Calculated properties

crystal	system	functional	remark	result
silicon	N_i, net charge 0, electron spin 1/2, roughly Cs local symmetry	DD-PBE0 on HSE06 geometries	-	sum of N atomic spin populations 0.02 electrons; sum of Si atomic spin populations 0.98 electrons
amorphous HfO2 surface with an OH density of 6.7 nm⁻²	reaction O-H* + HfCp2Me2 → O-Hf(C5H5)Me2* + CpH (HfCp2Me2 = bis(cyclopentadienyl)dimethylhafnium) at a full inhibitor layer of butanethiol (bound by BuSH + OH* → C4H9S* + H2O; 3.3 per nm²), 1.19 nm² supercell, gas pressure 10 Pa	transition-state theory on ωB97M-V//r2SCAN+rVV10	not checked against measurements; a surface atom is drawn up, over an unknown barrier; an unconfirmed saddle; one patch of a glass that a learned potential made; the separated products may be too high; with estimated vibrations	log10 of the site-normalized net reaction rate in s⁻¹ at 150 °C, with competing channels neglected -30.7; log10 of the site-normalized net reaction rate in s⁻¹ at 250 °C, with competing channels neglected -25.3; log10 of the site-normalized net reaction rate in s⁻¹ at 350 °C, with competing channels neglected -21.7